Simulation summary

PBE+U gives CuFeAsO4 (space group Pnma) an atomic volume of 12 Å³/atom.